Simulation summary

compound, case, method, remark, result
Ga-site vacancy close to the interface of SiO2 on the polar GaN faces, "1.2 Å into the GaN from interface 2 (N-face (000-1) GaN against SiO2), site bonded to 4 N", HSE06, one site in one model; includes a wider rearrangement of the stack; not converged with the cell's size; this method missed its lab check; includes rebonding, vertical charge transition level above the GaN VBM (charge +1 → 0) 3.32 eV; E_relax after vertical transition (+1 → 0) 1.74 eV; vertical charge transition level above the GaN VBM (charge 0 → +1) 0.61 eV; E_relax after vertical transition (0 → +1) 0.98 eV; mass-weighted displacement ΔQ between charge states +1 and 0 5.7 amu^½ Å
near-interface V_Ga at HfO2/GaN(0001), "4.2 Å into the GaN from interface 2 (N-face (000-1) GaN against HfO2), site bonded to 4 N", HSE06, one site in one model; a metastable level; this method missed its lab check, vertical charge transition level above the GaN VBM (charge 0 → -1) 1.80 eV; E_relax after vertical transition (0 → -1) 0.48 eV; vertical charge transition level above the GaN VBM (charge -1 → 0) 0.73 eV; E_relax after vertical transition (-1 → 0) 0.59 eV; mass-weighted displacement ΔQ between charge states 0 and -1 4.1 amu^½ Å